Simulation summary

Crystal & Symmetry & Functional & Energy of mixing from BaAs2P and BaSb2P in the C2/m structure [meV/atom] \\
\hline
Ba₂Sb₃AsP₂ & P1 & r2SCAN & 10.05 \\
BaSbAsP & Cm & PBEsol & 13.52 \\